Computed values

Al3Au (Pm-3m, No. 221) | WC | mean density of states in a window of roughly ±0.4 eV centred on EF: 0.408 states/eV per atom